DFT results

We ran PET-OMAD-S (machine-learned potential) on a 2D form of In4Se3S (remark: doubtful: the cell and its end members may not have kept one structure) and found that its mixing energy relative to isostructural InSe and InS sheets is 2.534 meV/atom.